GeO2 (germanium oxide) in C2/m, (110)-oriented surface, 11.3 Å thick layer by r2SCAN+rVV10 → electron affinity 5.14 eV
(10-10) Sc3Ru2IrAl3 surface in P-62m, 5.9 Å thick layer by rev-vdW-DF2 (remark: doubtful: it includes the strain energy of another functional's geometry) → surface energy σ 1.83 J/m2
La3Y6In9Bi2Te16 in P1, far pair by r2SCAN+SOC (remark: doubtful: it includes the strain energy of another functional's geometry) → defect pairing energy (negative when pairing is favourable) 0.057 eV
TaWCN in P-6m2, neutral tantalum monovacancy, 32-atom host supercell by HSEsol → average DOS within approximately ±0.4 eV of the Fermi level 0.149 states/eV per atom
1T-titanium disulphide, zinc at the titanium position, site fraction 1/9 by rVV10 → energy of substitution 4.35 eV
La6RhTe2 in P31m, Hf substituting for La (14-fold site), 1 in 18 by BEEF-vdW → average DOS within approximately ±0.4 eV of the Fermi level 1.185 states/eV per atom
CoTeBr in C2/m, sheet, 2 layers by r2SCAN+rVV10 → ionization energy 5.40 eV
rutile titanium(IV) oxide in P4_2/mnm, arsenic at the titanium position, site fraction 1/16 by vdW-DF → computed widest DOS gap near the Fermi level EF 1.602 eV, computed electronic gap between occupied and empty levels 0.000 eV [experimental value: undoped TiO2 (rutile, P42/mnm): band gap 3.0 eV]
stannite CZGeSe, iridium at the copper position, site fraction 1/8 by DFT-PBEsol → energy of substitution 2.25 eV
KBPO4F in Cc, neutral F vacancy, 48-atom cell, from the pure elements by r2SCAN+D4 (remark: doubtful: it includes the strain energy of another functional's geometry) → formation energy E_f 6.63 eV
TaSi2C3 in Cmc21, (110) surface, 9.8 Å film by DFT-r2SCAN → average DOS within approximately ±0.2 eV of the Fermi level 0.347 states/eV per atom
(110) Fr4TlBr5 surface in I4, 16.0 Å thick layer by MS0 → electron affinity 0.84 eV
InNiSn in F-43m, Cu substituting for Ni, 1 in 8 by DFT-HSE06 → average DOS within approximately ±0.4 eV of the Fermi level 0.294 states/eV per atom
Pd3AuP8 in R-3, neutral oxygen interstitial, 24-atom simulation cell, with respect to the elemental phases by SevenNet-l3i5 (machine-learned potential) → formation energy E_f -0.26 eV
Ag2CuZn3 in Cmmm by PET-OMat-S (machine-learned potential) (remark: without LO-TO splitting) → highest optical phonon frequency at Γ 188 1/cm
(110) ScNi surface in Pm-3m, 13.3 Å thick layer by DFT (LDA) → WF 3.75 eV
Ir2RhCo3 in P3m1 by DFT-PBEsol → average DOS within approximately ±0.2 eV of the Fermi level 1.177 states/eV per atom, electron spin polarization in an energy window around EF -27.54 %, G_Hill 157.9 GPa, Young's modulus (Voigt–Reuss–Hill average) 399.9 GPa, elastic stiffness coefficient c11 555.7 GPa, elastic stiffness coefficient c12 174.7 GPa
(100) Li2HgSiSe4 surface in I-42m, 8.6 Å thick layer by HSE12 → computed VBM–CBM gap 1.68 eV
NaCl-type neptunium monosulfide by DFT-r2SCAN → average DOS within approximately ±0.4 eV of the Fermi level 1.482 states/eV per atom, electron spin polarization in an energy window around EF 65.61 %, largest atomic spin magnetic moment 3.644 μ_B [experimental value: ordered moment 0.9 μB (NaCl type, for Np)]
(11-20) KLi2AsBr6 surface in R-3, 6.7 Å thick layer by HSEsol → computed VBM–CBM gap 3.76 eV
AgNCO in P2_1/m by MS0 (remark: doubtful: it includes the strain energy of another functional's geometry) → heat of formation -0.18 eV/atom [experimental value: formation enthalpy -23.1 kcal/mol (calorimetry)]
(100) In2Ga2BAs5 surface in I-4m2, 7.9 Å thick layer by DFT (LDA) (remark: doubtful: the gap is so narrow that the bands may be crossed or inverted) → computed VBM–CBM gap 0.05 eV
Sr3Mg2Au4Ga2 in P-3m1, neutral strontium monovacancy (next to 6 Au, 3 Ga and 3 Mg), 44-atom host supercell by DFT-HSE06 → average DOS within approximately ±0.4 eV of the Fermi level 0.427 states/eV per atom
theta-Al2Cu, vanadium at the copper position, 6.25% V doping by DFT-HSE06 → average DOS within approximately ±0.4 eV of the Fermi level 0.315 states/eV per atom